Compound  Case  Theory  Remark  Built-in voltage V_bi (top minus bottom electron barrier, D = 0) [V]
shorted metal-ferroelectric-metal structure of Pca2_1 Hf0.5Zr0.5O2(001) with Mo(110) as top and bottom electrodes  8 cation planes thick, ordered alloy, bcc Mo strained to fit the film, abrupt single-domain model, polarization counted from cubic fluorite, with Zr in place of all the outermost cations at its top interface  LDA on r²SCAN+rVV10 geometries  not checked against measurements; such voltages were far off in lab checks, mostly with the wrong sign  0.38